First-principles data

## amorphous Hf58Sr29Al7Zr6 oxide
r2SCAN with HSE06's shift results
remark: a learned potential made the glass
computed Tauc optical gap: 5.388 eV
real part of the refractive index at 633 nm: 1.950